Crystal & Space group & System & Functional & Remark & Result \\
\hline
MgGaSnN3 & Cc, no. 9 & neutral antisite magnesium on the tin sublattice (Mg_Sn), supercell of 36 atoms & r2SCAN+rVV10 & doubtful: the moment doesn't fit the electron count, so bands are partly filled on this k-mesh & total spin magnetic moment of the cell 1.888 μB; maximum local spin moment 0.581 μB \\
CsNa5Bi2 & P3m1, no. 156 & neutral antisite sodium on the bismuth sublattice (Na_Bi) (11-fold site), supercell of 32 atoms & AM05 & doubtful & total spin magnetic moment of the cell 0.234 μB; maximum local spin moment 0.003 μB \\
zincblende GaN & F-43m, no. 216 & gold atom occupying a gallium lattice site (Au_Ga), 1/16 substitution & r2SCAN & - & total spin magnetic moment of the cell 2 μB; maximum local spin moment 0.461 μB \\
rhombohedral UCdO4 & - & thallium atom occupying a cadmium lattice site (Tl_Cd), 1/4 substitution & PBEsol & doubtful: the moment doesn't fit the electron count, so bands are partly filled on this k-mesh & total spin magnetic moment of the cell 0.834 μB; maximum local spin moment 0.159 μB \\
MgAgCl3 & P-31m & Cu substituting for Mg, 1 in 6 & OFR2 & - & total spin magnetic moment of the cell 1 μB; maximum local spin moment 0.521 μB \\
BSe & - & carbon atom occupying a boron lattice site (C_B) in a sheet, 1/32 substitution & PBEsol & doubtful & total spin magnetic moment of the cell 0.500 μB; maximum local spin moment 0.065 μB \\
Ni2ZrSnO6 & R3, no. 146 & neutral antisite zirconium on the nickel sublattice (Zr_Ni) (site 1 of 2), supercell of 40 atoms & r2SCAN+rVV10 & not the ground state & total spin magnetic moment of the cell 12 μB; maximum local spin moment 1.580 μB \\
zincblende ZnS & F-43m, no. 216 & manganese atom occupying a zinc lattice site (Mn_Zn), 1/16 substitution & r2SCAN+rVV10 & - & total spin magnetic moment of the cell 5 μB; maximum local spin moment 4.305 μB \\
thortveitite-type In2Si2O7 & - & niobium atom occupying a silicon lattice site (Nb_Si), 25% Nb doping & r2SCAN+D3(BJ)-ATM & doubtful: the moment doesn't fit the electron count, so bands are partly filled on this k-mesh & total spin magnetic moment of the cell 0.866 μB; maximum local spin moment 0.382 μB \\
X1-Lu2SiO5 & - & lithium atom occupying a silicon lattice site (Li_Si), 1/4 substitution & PBEsol+SOC & - & total spin magnetic moment of the cell 2.99 μB; maximum local spin moment 0.596 μB; highest atom-resolved orbital moment m_L in absolute value 0.012 μB \\
CdSiP2 chalcopyrite & - & copper atom occupying a silicon lattice site (Cu_Si), 1/10 substitution & LDA & doubtful: the moment doesn't fit the electron count, so bands are partly filled on this k-mesh & total spin magnetic moment of the cell 0.738 μB; maximum local spin moment 0.096 μB \\
Na2PtS2 & Cmc2_1, no. 36 & chlorine atom occupying a sulfur lattice site (Cl_S) (7-fold site), 1/12 substitution & r2SCAN & - & total spin magnetic moment of the cell 1 μB; maximum local spin moment 0.241 μB \\
SrWO4 & C2/c, no. 15 & titanium atom occupying a strontium lattice site (Ti_Sr), 1/4 substitution & r2SCAN & - & total spin magnetic moment of the cell 2 μB; maximum local spin moment 0.960 μB \\
CdZnGeO4 & Cm, no. 8 & nitrogen atom occupying an oxygen lattice site (N_O) (site 4 of 8), 4.17% N doping & r2SCAN+rVV10 & - & total spin magnetic moment of the cell 1 μB; maximum local spin moment 0.566 μB \\
β-cristobalite SiO2 & I-42d, no. 122 & vanadium atom occupying a silicon lattice site, 1/16 substitution & r2SCAN+D3(BJ)-ATM & - & total spin magnetic moment of the cell 1 μB; maximum local spin moment 0.805 μB \\
Li2InGaSe4 & I-4 & Pb substituting for Ga, 1 in 5 & r2SCAN & - & total spin magnetic moment of the cell 1 μB; maximum local spin moment 0.146 μB \\
LaScGeO5 & C2/c, no. 15 & zirconium atom occupying a lanthanum lattice site (Zr_La), 1/4 substitution & PBEsol & - & total spin magnetic moment of the cell 0.934 μB; maximum local spin moment 0.361 μB \\
trilayer nickelate La4Ni3O8 & - & cobalt atom occupying a nickel lattice site (Co_Ni) (site 2 of 2), 1/6 substitution & HISS & - & total spin magnetic moment of the cell 7 μB; maximum local spin moment 2.627 μB \\
FrIBrCl & R3m, no. 160 & tellurium atom occupying an iodine lattice site (Te_I), 1/8 substitution & MS-B86bl & - & total spin magnetic moment of the cell 0.999 μB; maximum local spin moment 0.410 μB \\
Ra2TeF2 & I4/mmm, no. 139 & antimony atom occupying a tellurium lattice site (Sb_Te), 1/5 substitution & PBEsol+SOC & - & total spin magnetic moment of the cell 0.981 μB; highest atom-resolved orbital moment m_L in absolute value 0.186 μB \\
palmierite-type Ba3V2O8 & - & aluminum atom occupying a vanadium lattice site (Al_V), 1/4 substitution & PBEsol+U & - & total spin magnetic moment of the cell 2 μB; maximum local spin moment 0.632 μB \\
Si2GeN4 & P2_1/m, no. 11 & neutral silicon vacancy defect (Vac_Si) (site 2 of 2), supercell of 28 atoms & PBEsol & doubtful: the cell isn't fully relaxed & total spin magnetic moment of the cell 3.872 μB; maximum local spin moment 0.658 μB \\
HfZr4Se10 & C2/m, no. 12 & neutral selenium vacancy defect (Vac_Se) (site 1 of 5), supercell of 30 atoms & LDA & - & total spin magnetic moment of the cell 0.000 μB; maximum local spin moment 0.000 μB \\
CsRbZn2P2 & P-3m1, no. 164 & barium atom occupying a cesium lattice site (Ba_Cs), 1/4 substitution & HSE06 & doubtful & total spin magnetic moment of the cell 0.500 μB; maximum local spin moment 0.083 μB \\
Mg4AuCu & I422, no. 97 & manganese atom occupying a copper lattice site (Mn_Cu), 1/4 substitution & HSE06 & doubtful & total spin magnetic moment of the cell 3.966 μB \\
h-YInO3 & - & phosphorus atom occupying an oxygen lattice site (P_O) (site 3 of 4), 1/18 substitution & r2SCAN & - & total spin magnetic moment of the cell 1 μB; maximum local spin moment 0.435 μB \\
Ba8AgAs5 & I-4, no. 82 & germanium atom occupying an arsenic lattice site (Ge_As) (site 1 of 2), 5% Ge doping & r2SCAN & - & total spin magnetic moment of the cell 1 μB \\
α-GeTe & R3m, no. 160 & vanadium atom occupying a germanium lattice site, 1/16 substitution & DD-PBE0 & - & total spin magnetic moment of the cell 3 μB; maximum local spin moment 2.500 μB \\
FeCo3Ni8 & P-31m, no. 162 & gold atom occupying a nickel lattice site (Au_Ni) (next to 3 Fe and 9 Ni), 1/24 substitution & MS-PBEl & doubtful & total spin magnetic moment of the cell 39.94 μB \\
ZnTiF6 & Fm-3m, no. 225 & neutral zinc vacancy defect (Vac_Zn), supercell of 32 atoms & r2SCAN & - & total spin magnetic moment of the cell 2 μB; maximum local spin moment 0.196 μB \\
Cu3VSe4 & P-43m, no. 215 & nickel atom occupying a copper lattice site (Ni_Cu), 1/12 substitution & r2SCAN & - & total spin magnetic moment of the cell 1 μB; maximum local spin moment 0.667 μB \\
GdMnGe2O7 & Cmme, no. 67 & sulfur atom occupying an oxygen lattice site (S_O) (next to 2 Ge), 1/28 substitution & r2SCAN & doubtful: the cell isn't fully relaxed & total spin magnetic moment of the cell 44 μB; maximum local spin moment 6.933 μB \\